Computed values

## stack of two MoSSe monolayers with opposing dipoles (S-Mo-Se/Se-Mo-S) in the AbA BcB arrangement, sites lettered from the bottom, anions in capitals, doped by two symmetric gates, carriers at 300 K, atoms held fixed, steps are vacuum above minus below, each extrapolated to the plane midway between the outermost atoms
r2SCAN+rVV10 results
remark: this method missed its lab check
electrostatic potential difference across the stack at a hole concentration of 3×10¹³ cm⁻²: -16.2 mV
electrostatic potential difference across the stack at a hole concentration of 1×10¹³ cm⁻²: -26.8 mV
electrostatic potential difference across the stack at a hole concentration of 0.3×10¹³ cm⁻²: -32.9 mV
electrostatic potential jump in the absence of free carriers: -36.2 mV
electrostatic potential step at ne = 0.3×10¹³ cm⁻²: -31.3 mV
electrostatic potential step at ne = 1×10¹³ cm⁻²: -23.3 mV

## gaseous BCl(OEt), name: chloro(ethoxo)boron
binary-encounter-Bethe (BEB) theory on Hartree-Fock orbitals with an ωB97M-V threshold results
remark: not checked against measurements
total electron ionization cross section at 10 eV: 0.222 Å²
total electron ionization cross section at 12 eV: 0.440 Å²
total electron ionization cross section at 15 eV: 1.22 Å²
total electron ionization cross section at 20 eV: 3.52 Å²
total electron ionization cross section at 30 eV: 7.17 Å²
total electron ionization cross section at 50 eV: 10.4 Å²

## InGaZnO4 in the amorphous state, O atom (bonded to 1 In, 2 Ga and 1 Zn; to 1 In and 2 Ga without the defect; 3.91 Å from the defect) at an O vacancy holding one H (charge +1; as H on metal; the missing O was bonded to 1 Ga and 2 Zn; nearest metals Ga at 1.7 Å, Zn at 2.2 Å, Zn at 2.3 Å, Ga at 3.2 Å and Ga at 3.4 Å)
LAK on r2SCAN geometries results
remark: such values missed their lab check; a learned potential made the glass
¹⁷O quadrupole coupling constant (C_Q): -3.09 MHz

## reaction in which aqueous peracetic acid oxidizes the silicon–hydrogen bond of the Si(GeH3)(SiH3)(OH)-H cluster model for SiGe, 3 further explicit waters, etchant at 1 mol/L, an alternative to the lowest path found, multistep oxidation
LC-ωPBE-D3(BJ)/SMD//B3LYP-D4 results
remark: this method missed its lab check
ΔG‡ at 25 °C (maximum rise in G from the reactants or any prior minimum): 118.2 kJ mol⁻¹

## a-InGaZnO (In:Ga:Zn = 5:1:3), O atom (bonded to 3 In and 1 Zn at 2.00 to 2.18 Å), defect-free, quenched sample 2
r2SCAN meta-GGA results
remark: such values missed their lab check; a learned potential made the glass
¹⁷O quadrupole coupling constant (C_Q): 2.20 MHz
quadrupolar asymmetry parameter ηQ: 0.50

## gas-phase reaction Mg(OEt)2 → MgH(OEt) + MeCHO
transition-state theory on CCSD(T)//PBE0-D3(BJ) results
remark: not checked against measurements; the saddle lies below the separated products
log10 of the first-order rate coefficient at the high-pressure limit, in s⁻¹, at 200 °C: -2.2
log10 of the first-order rate coefficient at the high-pressure limit, in s⁻¹, at 300 °C: 0.6
log10 of the first-order rate coefficient at the high-pressure limit, in s⁻¹, at 400 °C: 2.6

## Cu (Fm-3m), Al-O pair (Al on Cu's site and interstitial O), 108-site supercell, 3.24 Å apart, sharing 3 host neighbours, O beside 6 Cu
r2SCAN meta-GGA results
remark: not checked against measurements
pair binding energy (positive when binding is favorable): -0.067 eV

## dried amorphous SiO2, with strained, exposed Si and 1.4 free OH per nm², Cl atom (bonded to Al; one of 3 alike) of intact adsorbed AlCl3, coverage 0.69 per nm²
r2SCAN+rVV10 results
remark: one small patch, and a learned potential made the glass; the surface is metastable, as it has a lower form; at best metastable, as a reacted form is lower
Cl-Al bond distance: 2.11 Å
Δz above the uppermost heavy atom of the adsorbate-free surface: -1.4 Å